Computed values

When a free-standing (100) film of 8 cation layers cut from rock salt (Fm-3m) ZnO (2×2 cell, with 4 H2O taken up on each face per 36 Å² cell) is calculated with r2SCAN+rVV10 (remark: not checked against measurements), the spacing between cation layers 1 and 2 (counted from the surface, mean of both faces) is 2.266 Å, the spacing between cation layers 2 and 3 (counted from the surface, mean of both faces) is 2.096 Å, the spacing between cation layers 3 and 4 (counted from the surface, mean of both faces) is 2.139 Å and the spacing between cation layers 4 and 5 (counted from the surface, mean of both faces) is 2.122 Å. We ran r2SCAN+rVV10 on an isolated slab of 4 cation layers cleaved from bulk rutile GeO2 (P42/mnm) along the (110) plane (2 adsorbed HF per face in a 2×1 cell (36 Å²)) (remark: not checked against measurements) and found that its spacing between cation layers 1 and 2 (counted from the surface, mean of both faces) is 3.114 Å and its spacing between cation layers 2 and 3 (counted from the surface, mean of both faces) is 3.110 Å. When an unsupported 6-cation-layer HfO2 (001) slab cleaved from the tetragonal P42/nmc phase (indexed with a = 3.6 Å, b = 3.6 Å, c = 5.2 Å, 1 × (O → 2 Cl) per 25 Å² surface cell on each side) is calculated with r2SCAN+rVV10 (remark: not checked against measurements; it may have no barrier to the lower form; only metastable), the spacing between cation layers 1 and 2 (counted from the surface, mean of both faces) is 2.473 Å, the spacing between cation layers 2 and 3 (counted from the surface, mean of both faces) is 2.590 Å and the spacing between cation layers 3 and 4 (counted from the surface, mean of both faces) is 2.552 Å.